DFT results

At the r²SCAN level, Nb incorporated on the W sublattice in cubic tungsten trisulfide (space group Pm-3m, cubic) (substitution level 1/8) (remark: doubtful) shows a substitution energy of -1.45 eV.
According to PBEsol+D3(BJ), Sb incorporated on the Zn sublattice in rhombohedral IGZO (space group R3m, rhombohedral) (substitution level 1/4) (remark: doubtful: it includes the strain energy of another functional's geometry) has a substitution energy of 2.60 eV.
According to LDA, Pd substituting for Ag in LiAg2Ga (space group Fm-3m) (1 in 16) (remark: doubtful: it includes the strain energy of another functional's geometry) has a substitution energy of -0.76 eV.
At the PET-OMat-S+D3(BJ) (machine-learned potential) level, As incorporated on the Se sublattice in cubic cadmium selenide (space group F-43m, cubic) (substitution level 1/16) shows a substitution energy of 1.80 eV.
According to rev-vdW-DF2, As substituting for Te (site 5 of 7) in GeBi2Sb2Te7 (space group P3m1) (1 in 21) (remark: doubtful) has a substitution energy of 0.89 eV.
According to SevenNet-l3i5+D3(BJ) (machine-learned potential), S incorporated on the N sublattice (site 5 of 6) in triclinic LaBN2 (space group P-1, triclinic) (substitution level 1/12) has a substitution energy of 0.19 eV.
According to PBE+D3(BJ), Zn incorporated on the Ga sublattice in trigonal copper gallium diselenide (space group P3m1, trigonal) (substitution level 1/9) (remark: doubtful: it includes the strain energy of another functional's geometry) has a substitution energy of -0.64 eV.
According to r²SCAN, Ge incorporated on the P sublattice in SD-Li2PNO2 (substitution level 1/6) has a substitution energy of 4.68 eV.
At the rSCAN level, Tl incorporated on the Sn sublattice (next to 4 Ge) in trigonal SnGeSi (space group P3m1, trigonal) (substitution level 1/8) (remark: doubtful: it includes the strain energy of another functional's geometry) shows a substitution energy of 0.84 eV.
At the GGA-PBE level, B incorporated on the C sublattice in triclinic Zr3CN2 (space group P-1, triclinic) (substitution level 1/4) shows a substitution energy of 0.87 eV.
According to LDA, S substituting for P in Ga3PAs2 (space group Imm2) (1 in 5) (remark: doubtful) has a substitution energy of 0.28 eV.
At the PET-OMat-S (machine-learned potential) level, Ce incorporated on the Si sublattice (site 1 of 4) in monoclinic GeSi2N4 (space group Pm, monoclinic) (substitution level 1/12) shows a substitution energy of 1.56 eV.
At the GGA-PBE level, Au incorporated on the Mg sublattice (site 1 of 2) in olivine-type Mg2SnS4 (substitution level 1/8) shows a substitution energy of 3.91 eV.
At the r²SCAN level, Sb incorporated on the Si sublattice in monoclinic Ge3SiO8 (space group C2/m, monoclinic) (substitution level 1/4) (remark: doubtful) shows a substitution energy of 6.46 eV.
According to rSCAN, Nb incorporated on the Cr sublattice in hexagonal TiCrP (space group P-62m, hexagonal) (substitution level 1/9) (remark: doubtful: it includes the strain energy of another functional's geometry) has a substitution energy of 0.56 eV.
According to SevenNet-l3i5+D3(BJ) (machine-learned potential), Sn incorporated on the Ga sublattice (site 2 of 2) in hexagonal InGa2N3 (space group P63mc, hexagonal) (substitution level 1/12) has a substitution energy of 1.42 eV.
At the r²SCAN level, Au incorporated on the Mg sublattice in monoclinic MgHfSi2O7 (space group C2, monoclinic) (substitution level 1/4) (remark: doubtful: it includes the strain energy of another functional's geometry) shows a substitution energy of 7.51 eV.
According to SevenNet-0+D3(BJ) (machine-learned potential), Cd incorporated on the Al sublattice in rhombohedral perovskite BiAlO3 (substitution level 1/8) has a substitution energy of 6.59 eV.
According to GGA-PBEsol, Cl incorporated on the O sublattice (site 1 of 6) in monoclinic Ba3Sr3P4O16 (space group C2/m, monoclinic) (substitution level 1/16) has a substitution energy of 4.60 eV.
At the r²SCAN level, vanadium incorporated on the Ru sublattice in tetragonal Sr2RuSnO6 (space group I4/m, tetragonal) (substitution level 1/4) (remark: doubtful: it includes the strain energy of another functional's geometry) shows a substitution energy of -4.76 eV.
According to GGA-PBEsol, Zn incorporated on the Ga sublattice (next to 4 As) in orthorhombic Ga2AlNAs2 (space group Imm2, orthorhombic) (substitution level 1/10) has a substitution energy of 0.56 eV.
At the GGA-PBEsol level, O incorporated on the N sublattice (site 3 of 3) in trigonal Sc5InN6 (space group P-3m1, trigonal) (substitution level 1/18) shows a substitution energy of -2.92 eV.
At the GGA-PBEsol level, Mn substituting for Ru in TaRuSb (space group F-43m) (1 in 8) (remark: doubtful) shows a substitution energy of 0.91 eV.
At the RPBE level, Ge incorporated on the In sublattice in indium phosphide (substitution level 1/27) (remark: doubtful: it includes the strain energy of another functional's geometry) shows a substitution energy of 1.01 eV.